amorphous In-Zn oxide (In:Zn = 5:1), In atom (bonded to 6 O; 3.77 Å from the defect) at an O vacancy (charge 0; the missing O was bonded to 3 In; nearest metals In at 1.8 Å, In at 1.9 Å, In at 2.4 Å, Zn at 3.0 Å and In at 3.8 Å)
functional: r2SCAN
remark: such values missed their lab check, which had only other elements; a learned potential made the glass; the sign means little, as η is near 1
indium-115 quadrupolar coupling C_Q: 121 MHz
asymmetry parameter of the nuclear quadrupole interaction: 0.92

a-InZnO (In:Zn = 2:1), In atom (bonded to 5 O and 1 H; to 5 O without the defect; 2.12 Å from the defect) at an O vacancy holding one H (charge +1; as H on metal; the missing O was bonded to 3 In and 1 Zn; nearest metals In at 2.3 Å, In at 2.4 Å, In at 2.4 Å, Zn at 2.7 Å and In at 2.9 Å)
functional: HSE06 on r2SCAN geometries
remark: such values missed their lab check, which had only other elements; a learned potential made the glass; the structure isn't a minimum in HSE06; includes a lasting rearrangement of the glass
indium-115 quadrupolar coupling C_Q: -187 MHz

amorphous In-Ga oxide (In:Ga = 2:1), In atom (bonded to 5 O at 2.08 to 2.27 Å), defect-free, quenched sample 3
functional: HSE06 on r2SCAN geometries
remark: such values missed their lab check, which had only other elements; a learned potential made the glass
indium-115 quadrupolar coupling C_Q: 354 MHz